Simulation summary

formula; system; theory; remark; result
orthorhombic ZrO₂ (space group Pbca, antipolar); unstrained; DFT (PBEsol); -; calculated band gap 3.8 eV
ZrO₂ in the antipolar Pbca structure with a cation-site Si doping level of 6.25%; Zr₃₀Si₂O₆₄ SQS supercell, one configuration, matched to the polar phase's (001) plane at +2% biaxial strain, own lowest-energy orientation; HSE06 on r2SCAN+rVV10 geometries; not checked against measurements; calculated band gap (counting any defect levels) 5.1 eV